DFT results

- titanium monoselenide (TiSe) (#194): PBEsol+DMFT highest long-lived on-site d-electron moment in the paramagnetic (PM) phase 0.193 Bohr magnetons, maximum equal-time d-shell moment 1.651 Bohr magnetons, quasiparticle mass renormalization 1.290
- MnHfBr6 (#148): r2SCAN computed bandgap 2.72 eV
- KAgSnCl6 (P312): TASK computed smallest valence-to-conduction band gap at the same k-point 2.820 eV
- Hf2AgCu (#99): PBEsol resistivity ρ at 300 K 15.6 micro-ohm cm
- TlZnRhI6 (P312): r2SCAN harmonic mean of the directional hole effective masses 1.176 m0
- ZrRuIrAl (#216): r2SCAN (remark: without LO-TO splitting) maximum zone-center phonon frequency (no LO-TO splitting) 284 cm⁻¹
- MgGeP2O8 (C2/m), -2% uniaxial strain along [001]: LDA V/N 10.0 Å3/atom
- HfCo2In (#225): MS2 net magnetic moment μ 0.27 μ_B/atom
- HfZrCSe (#186), lattice fixed to that of HfZrCS: PBEsol N(E) within ~0.2 eV of E_F 0.168 states/eV per atom
- Ca2HfZrSb4 (#10): HISS V/N 28.1 Å3/atom
- Sc3GaN (#221): r2SCAN formation energy from the elements -1.31 eV per atom
- Sb2SO6 (#15): r2SCAN (remark: without LO-TO splitting) maximum zone-center phonon frequency (no LO-TO splitting) 1190 cm⁻¹